AgBiO2 in R-3m (+1% biaxial strain in the (0001) plane) was studied in PBE+D3(BJ), where its effective mass of electrons equals 0.44 m_e.
Zr2PbBaO6 in P4/mmm was studied in LAK, where its effective mass of electrons equals 0.89 m_e.
Cs6ZnSnS6 in Cm (+2.4% biaxial strain in the (100) plane, other dimensions held) was studied in PBEsol, where its effective mass of electrons equals 0.40 m_e.
Zn4Te3S in Cm was studied in LDA, where its effective mass of electrons equals 0.12 m_e.
Sr2OTe in R-3m was studied in PBE+D3(BJ), where its effective mass of electrons equals 0.40 m_e.
Within WC, NbTaAg2O6 in R-3 is found to have an effective mass of electrons of 0.43 m_e.
Within LDA+U, SnTiCa2O6 in Pmm2 is found to have an effective mass of electrons of 0.63 m_e.
A two-dimensional crystal of ordered As2S0.5Se2.5 was studied in PBEsol, where its effective mass of electrons equals 0.10 m_e.
Within PBE, spinel Hf3N4 is found to have an effective mass of electrons of 0.25 m_e.
Within r²SCAN, SnBaF6 in R-3 is found to have an effective mass of electrons of 0.65 m_e.
ordered Ge0.5Si0.5O2 in I-4 was studied in GLLB-SC, where its effective mass of electrons equals 0.61 m_e.
CeOS in F-43m was studied in AM05 (remark: doubtful), where its effective mass of electrons equals 3.39 m_e.
Within WC, Mg5ZnS6 in C2/m (+1% uniaxial strain along [100]) is found to have an effective mass of electrons of 0.36 m_e.
Within LAK, KCNTe in Pbcm is found to have an effective mass of electrons of 0.89 m_e.
Within LDA, WSeTe in P63mc (-1% uniaxial strain along [11-20]) (remark: doubtful) is found to have an effective mass of electrons of 0.42 m_e.
HfZrSr2O6 in Amm2 (under an applied pressure of 4 GPa) was studied in PBE, where its effective mass of electrons equals 0.55 m_e.